Calculated properties

otherwise H-terminated 4H-SiC(000-1), reaction SiCl4(g) → SiCl3* + Cl* (dissociative adsorption) at two neighbouring top atoms (bare C and bare C), surface supercell of 0.98 nm² by r2SCAN+rVV10 -> product-state bond length of the newly formed Si–C bond 1.87 Å, product-state bond length of the newly formed Cl–C bond 1.83 Å
(2×1)-reconstructed Si(100) surface with each dimer atom capped by a single F, etch step (*Si)2(*SiF)SiF + CF2(g) → (*Si)2SiF-CF2-*SiF (CF2 inserting into the Si-Si dimer bond), in-plane cell area of 1.18 nm² by r2SCAN+rVV10 -> length of the new Si-C bond in the product (shorter of two) 1.94 Å, length of the new Si-C bond in the product (longer of two) 1.94 Å